formula  symmetry  case  method  remark  result
amorphous In-Ga-Zn oxide (In:Ga:Zn = 1:3:6)  -  Ga atom (bonded to 4 O; 3.99 Å from the defect) at an O vacancy (charge +2; the missing O was bonded to 1 Ga and 3 Zn; nearest metals Ga at 2.1 Å, Zn at 2.4 Å, Zn at 2.4 Å, Zn at 2.6 Å and Zn at 2.9 Å)  DFT-r2SCAN  such values missed their lab check; a learned potential made the glass; includes a lasting rearrangement of the glass  gallium-71 quadrupolar coupling C_Q 21.9 MHz; asymmetry parameter of the nuclear quadrupole interaction 0.20
amorphous In-Ga-Zn oxide (In:Ga:Zn = 2:2:1)  -  O atom (bonded to 1 In, 1 Ga and 2 Zn; to 1 Ga and 2 Zn without the defect; 3.37 Å from the defect) at interstitial H (charge -1; as a hydroxyl; nearest metals Zn at 2.3 Å, Ga at 2.4 Å, Ga at 2.4 Å, In at 2.8 Å and In at 2.9 Å)  HSE06 on r²SCAN geometries  such values missed their lab check; a learned potential made the glass; it may ionize in a larger cell; metals trap two of the electrons, and in HSE06 such forms are almost never as stable as charge +1  ¹⁷O C_Q 2.82 MHz
methyl-functionalized amorphous SiO<sub>2</sub> (model of SiOCH) with 2.8 Si-CH<sub>3</sub>/nm² and 1.4 OH/nm²  -  reaction O-H* + Ru(acac)2(CO)2 → O-Ru(acac)(CO)2* + Hacac (Ru(acac)2(CO)2 = bis(acetylacetonato)dicarbonylruthenium) at a full inhibitor layer of bis(dimethylamino)dimethylsilane (bound by SiMe2(NMe2)2 + H* → SiC4H12N* + C2H7N; 0.7 per nm²), surface cell area 1.45 nm²  HSE06-D3(BJ)//r²SCAN+rVV10  not checked against measurements; from a constrained structure, not a true saddle; one patch of a glass that a learned potential made; the slab may have a lower form  E<sub>TS</sub> − E(separated reactants) 0.56 eV; activation energy from the adsorbed state 1.45 eV; change in transition-state energy on inhibition, inhibited minus uninhibited, most favourable site on each surface 0.49 eV
amorphous In-Zn-O with In:Zn = 1:1  -  In atom (bonded to 5 O; to 6 O without the defect; 2.53 Å from the defect) at an O vacancy holding two H (charge 0; as two H on metals; the missing O was bonded to 4 In; nearest metals In at 2.1 Å, In at 2.1 Å, In at 2.3 Å, In at 2.5 Å and In at 3.5 Å)  LAK on r²SCAN geometries  such values missed their lab check, which had only other elements; a learned potential made the glass; includes a lasting rearrangement of the glass  ¹¹⁵In quadrupolar coupling constant C_Q -211 MHz
H-covered Si(100)-p(2×1) with all dimers doubly occupied (one H per dimer Si)  -  surface Si atom (bonded to H and 2 Si, and to S of the adsorbate; 0.1 Å above the adsorbate-free surface's top heavy atom) beside reacted COS (inserted into a surface Si-Si bond), surface concentration Γ = 0.85 nm⁻²  PBEsol ΔSCF on r²SCAN+rVV10 geometries  its lab check passed, but had no case like this; other products may be lower  binding energy E<sub>b</sub> of the silicon 2p3/2 level with respect to the vacuum level of the surface without adsorbates (calibrated to one measured line) 104.68 eV; ΔBE(Si 2p3/2) vs. the substrate peak 0.69 eV
scandium trialuminide (Al<sub>3</sub>Sc)  Pm-3m  Mn substituting for Sc at the (111) superlattice intrinsic stacking fault (SISF), one half-crystal displaced by 1/3[-1-12] relative to the other  RPBE on r²SCAN geometries  not checked against measurements; the reference site may not be converged  segregation energy at the site closest to the fault plane (negative = bound) -0.157 eV
rutile titanium dioxide  -  W<sub>Ti</sub>, charge +1, spin 1/2, about D2h symmetry, nucleus: W with 6 O at 1.91 to 1.98 Å, part of the defect and with the most spin  PBEsol on HSE06 geometries  -  net unpaired spin inside the atomic Voronoi polyhedron 0.378 electrons
bare Co(0001)  -  reaction CoCp2 → C10H9Co* + H* (by C-H scission; CoCp2 = bis(cyclopentadienyl)cobalt) at a full inhibitor layer of bis(dimethylamino)dimethylsilane (bound by SiMe2(NMe2)2 → SiC6H17N2* + ½ H2; 0.7 per nm²), 1.47 nm² cell, gas at 10 Pa  transition-state theory on optB88-vdW//r²SCAN+rVV10  not checked against measurements; its electronic state is in doubt; with estimated vibrations  Arrhenius activation energy for reaction from the adsorbed state (250 °C) 0.12 eV; log10 of the rate constant from the adsorbed state in s⁻¹ at 250 °C 10.0; base-10 logarithm of the reverse rate coefficient in s⁻¹ at 250 °C 5.5; log10 of the reactive sticking coefficient at 250 °C 0.0
ZrMoGe  Pnma  r2SCAN-relaxed structure, b < a < c  LAK  -  v<sub>F</sub> (Fermi-surface average) 4.34 ×10⁵ m/s
copper (Cu)  Fm-3m  (5 5 -1) facet, miscut from (110), without reconstruction  RPBE on rescaled PBEsol geometries  not checked against measurements  WF 4.21 eV
bare Ir(111)  -  reaction MoO2Cl* → MoO2* + Cl* (further dissociation; following MoO2Cl2 → MoO2Cl* + Cl*; the grafted Mo is bonded to three Ir of the surface), 1.02 nm² cell  r²SCAN+rVV10  -  net charge of the reacting Ir atom from Bader analysis of the transition state 0.16 e; net charge of the reacting Mo atom from Bader analysis of the transition state 1.97 e; net charge of the reacting Cl atom from Bader analysis of the transition state -0.43 e
low-density amorphous InGaZnO<sub>4</sub> (5.53 g/cm³)  -  O atom (bonded to 3 In and 1 Ga; 3.66 Å from the defect) at interstitial H (charge +1; as a hydroxyl; nearest metals In at 2.6 Å, In at 2.6 Å, In at 2.7 Å, Ga at 2.8 Å and Ga at 2.8 Å)  HSE06 on r²SCAN geometries  such values missed their lab check; a learned potential made the glass; includes a lasting rearrangement of the glass  ¹⁷O C_Q -1.66 MHz
bare TiN(100) surface  -  Si atom (bonded to 4 H, and to N of the surface) of intact adsorbed SiH4, surface concentration Γ = 0.86 nm⁻²  r²SCAN ΔSCF on r²SCAN+rVV10 geometries  its lab check passed, but had no case like this  Si 2p3/2 XPS peak position on a Fermi-referenced binding-energy scale calibrated with one measured line 101.47 eV
4H-silicon carbide  -  H<sub>i</sub>-H<sub>i</sub> associate, 4H polytype, charge 0, C3v symmetry, local vibrational mode: the highest of 3, mainly a stretch of H-H  DFT-r2SCAN  -  fraction of the mode's kinetic energy on one of the two H atoms of the defect 0.52; fraction of the mode's kinetic energy on the other of the two defect H atoms 0.48; angle of the mode eigenvector to the crystallographic c axis at one of the defect's two hydrogen atoms 1 degrees
gas-phase reaction SnH3(OtBu) → SnH3 + OtBu  -  -  ωB97M(2)//PBE0-D3(BJ)  not checked against measurements  BDE at 298 K 333.5 kJ mol⁻¹
gas-phase reaction GeH3(nPr) → GeH2 + C3H8  -  -  transition-state theory on PBE0-D3(BJ)  not checked against measurements  log10 of the HPL rate constant k∞ in s⁻¹ at 200 °C -12.7; log10 of the HPL rate constant k∞ in s⁻¹ at 300 °C -8.1; log10 of the HPL rate constant k∞ in s⁻¹ at 400 °C -4.8
amorphous Al<sub>2</sub>O<sub>3</sub> surface with an OH density of 7.2 nm⁻²  -  pyridine adsorbed, surface cell area 1.11 nm²  transition-state theory on r²SCAN+rVV10  not checked against measurements; includes a surface proton's move; one patch of a glass that a learned potential made; the slab has a lower form  Arrhenius E<sub>des</sub> for intact molecular desorption at 250 °C 1.33 eV; log10(A<sub>des</sub> / s⁻¹) for molecular desorption at 250 °C 17.1; log10 of the rate coefficient for molecular desorption in s⁻¹ at 150 °C 1.3; log10 of the rate coefficient for molecular desorption in s⁻¹ at 250 °C 4.3; log10 of the rate coefficient for molecular desorption in s⁻¹ at 350 °C 6.3; log10 of the rate coefficient for molecular desorption in s⁻¹ at 450 °C 7.8
ligand-loss step Al(N(CH<sub>3</sub>)<sub>2</sub>)Cl_ads → AlCl_ads + N(CH<sub>3</sub>)<sub>2</sub>_ads on the Al/Co-terminated CoAl(110) slab  -  -  optB88-vdW//rev-vdW-DF2  this method puts whole depositions too far uphill  reaction energy at infinite separation of the adsorbed species 0.28 eV
decomposition of adsorbed Al(CH<sub>3</sub>)<sub>3</sub>I to adsorbed Al(CH<sub>3</sub>)<sub>2</sub>I and adsorbed CH<sub>3</sub> on the Mo(110) surface  -  -  rev-vdW-DF2  this method missed its lab check; an adsorbate has partly split; a pose with a barely broken bond is lower; a reactant or product has no intact minimum; further bonds break past the saddle  transition-state energy relative to the adsorbed reactant 0.36 eV
HCl/CoSi<sub>2</sub>(111) (Si-terminated, Si precoverage 16.1 nm⁻²)  -  supercell area of 1.12 nm²  optB88-vdW//rev-vdW-DF2  the same calculation in rev-vdW-DF2 missed its lab check on clean surfaces  binding energy to the surface (negative if bound) -0.23 eV; adsorption energy difference from the bare surface (positive if weaker) 0.02 eV
FE BaTiO<sub>3</sub> (tetragonal, P4mm, (001) orientation) between the Ni-terminated faces of two NiAl(001) electrodes shorted together  -  16 cation planes thick, ending in TiO2 below and BaO above, CsCl-type NiAl strained to fit the film, abrupt single-domain model, polarized toward the top interface  LDA on r²SCAN+rVV10 geometries  not checked against measurements; a band edge is near the Fermi level in r2SCAN+rVV10, so carriers may spill into the film  out-of-plane internal field E<sub>int</sub> in the film (positive if parallel to the polarization) -0.2 MV/cm
dissociative electron ionisation of an isolated HfF<sub>3</sub>(OH) molecule giving neutral HfF<sub>2</sub>(OH), F⁺ and 2 outgoing electrons  -  -  r²SCAN-D4//ωB97X-D3(BJ)  not checked against measurements  thermodynamic threshold (T = 0 K) 24.43 eV
amorphous Y2O3  -  reaction Y-O + H2O → Y-OH + H-O of one molecule with one Y-O bond, at one 2.18 Å bond picked as typical, with the attacked Y bonded to 6 O, and the leaving O to 5 Y at angles of 85°, 103°, 118° and 150° to the bond, in the product  r²SCAN+rVV10  a learned potential made the glass; other bonds change too; the molecule falls apart with no barrier; the attacked bond doesn't fully break  Y(attacked)–O(leaving) distance 2.29 Å; interatomic distance from the attacked Y center to the O of the reacting molecule 2.38 Å; internuclear distance r from the transferred H to the O of the attacking molecule 3.40 Å; separation between the departing oxygen and the hydrogen being transferred 1.01 Å
α-AlF<sub>3</sub>(01-12) at its fivefold-coordinated site  -  ligand transfer F* + BCl3 → Cl* + BFCl2, which hands Cl to a top Al atom (originally bonded to 5 F), 1.92 nm² supercell  transition-state theory on HSE06-D3(BJ)//r²SCAN+rVV10  r2SCAN+rVV10 missed its lab check on barriers; a lower path may exist; the products lie above the transition state; the saddle may be that of another motion  log10 of the gas-surface reaction rate per open site in s⁻¹ at 1 Torr and 250 °C, gas phase as the initial state 4.4; log10 of the gas-surface reaction rate per open site in s⁻¹ at 1 Torr and 350 °C, gas phase as the initial state 3.8; log10 of the rate constant (s⁻¹) from the adsorbed state at 150 °C 6.8; log10 of the rate constant (s⁻¹) from the adsorbed state at 250 °C 8.0; log10 of the rate constant (s⁻¹) from the adsorbed state at 350 °C 8.8
vanadium disilicide (VSi<sub>2</sub>)  P6<sub>2</sub>22  random distribution of silicon vacancies, defect-to-lattice-site ratio 3.2:100, corresponding to 5% of the silicon positions  DFT-PBEsol  -  N(E<sub>F</sub>) 0.49 states/(eV atom)
a stack of α-In2Se3-type In2S3 (fourfold side up), α-In2Se3-type In2S3 (fourfold side down) and α-In2Se3-type In2S3 (fourfold side down) (bottom to top) in AcBbA BcCaB CaAbC stacking  -  sites lettered from the bottom, anions in capitals  rev-vdW-DF2 with spin-orbit coupling  not checked against measurements; rough, as the gap is nearly or fully closed  atom-averaged electrostatic potential of layer 2 minus that of layer 1 (counting from the bottom) 132.3 mV; atom-averaged electrostatic potential of layer 3 minus that of layer 2 (counting from the bottom) -1144.2 mV
free pair of neutral argon and vanadium atoms  -  lowest potential curve found, separated-atom asymptote set to zero  scalar-relativistic CCSD(T)  not checked against measurements  V(r = 1.1 Å) 54.52 eV; V(r = 1.2 Å) 37.33 eV; V(r = 1.3 Å) 25.80 eV; V(r = 1.4 Å) 17.79 eV; V(r = 1.5 Å) 12.20 eV; V(r = 1.6 Å) 8.281 eV
reaction SiF<sub>4</sub>(a) → SiF<sub>3</sub>(a) + F(a) on IrSi(011), Si termination, b < a < c axis convention  -  -  RPBE//rev-vdW-DF2  -  transition-state energy relative to the gas-phase reactant 1.02 eV
gas-phase dissociation InH2(SiMe3) → InH2 + SiMe3  -  -  r²SCAN-D4//ωB97X-D3(BJ)  not checked against measurements  D_0 2.45 eV
gas-phase dissociative ionization e⁻ + GeMe2I → GeMe2⁺ + I + 2 e⁻  -  -  r²SCAN-D4//ωB97X-D3(BJ)  not checked against measurements  thermodynamic threshold (T = 0 K) 9.87 eV
Ca/Si co-substituted wurtzite AlN with cation-site fractions of 8.33% Ca and 8.33% Si  -  cell and ions relaxed to zero stress, one Al<sub>40</sub>Ca<sub>4</sub>Si<sub>4</sub>N<sub>48</sub> SQS cell, single ferroelectric domain  DFT-PBEsol  not checked against measurements  piezoelectric stress coefficient e<sub>33</sub> 1.59 C m⁻²; piezoelectric stress coefficient e<sub>31</sub> -0.56 C m⁻²; piezoelectric stress coefficient e<sub>15</sub> -0.39 C m⁻²; effective thin-film piezoelectric coefficient e<sub>31</sub>,f -1.13 C m⁻²
amorphous In-Ga-Zn oxide (In:Ga:Zn = 2:1:3)  -  O atom (bonded to 2 In and 2 Zn; 3.03 Å from the defect) at interstitial H (charge -1; as H on metal; nearest metals In at 1.8 Å, In at 2.5 Å, In at 2.9 Å, In at 3.2 Å and Zn at 3.3 Å)  DFT-r2SCAN  not checked against measurements; a learned potential made the glass; usually not the lowest form at this charge; without the cell's charged background, about 0.2 eV higher per unit of positive charge; with the core hole its sign may differ  initial-state O 1s core-level shift (CLS) from the mean O binding energy in the defect-free film -0.02 eV; ΔE<sub>B</sub>(O 1s, initial state) with respect to the same site in the defect-free cell 0.02 eV